DFT results

formula; symmetry; theory; remark; ΔE_f [eV per atom]
IrSbP; P21/c; MS2; doubtful: it includes the strain energy of another functional's geometry; -0.54